Calculations on intermetallic Ca3Ir2Ga4 (space group C2/m, No. 12) with r2SCAN meta-GGA yield a number of electrons in occupied 5d states per Ir atom of 8.2, a centre of gravity of the occupied Ir 5d states with respect to the Fermi energy of -2.43 eV, a number of electrons in occupied 4s states per Ga atom of 1.3, a centre of gravity of the occupied Ga 4s states with respect to the Fermi energy of -6.54 eV, a number of electrons in occupied 4p states per Ga atom of 2.5 and a centre of gravity of the occupied Ga 4p states with respect to the Fermi energy of -2.85 eV. Calculations on C4H21NO6 (space group P2_1/m, No. 11) with r2SCAN+rVV10 yield a number of electrons in occupied 2p states per N atom of 3.7 and a band center ε_2p − E_VBM of occupied N states of -3.83 eV.